DFT results

We ran DFT (r2SCAN) on CuGeTe (Pmn21, orthorhombic) and found that its average volume per atom is 21.2 A^3/atom.